Simulation summary

At the r2SCAN+U level, TlCa2PuBr8 (P2/m) shows a width of the fully spin-polarized energy window below the VBM of 0.10 eV and an onset of opposite-spin states above the bottom of the conduction band of 1.68 eV.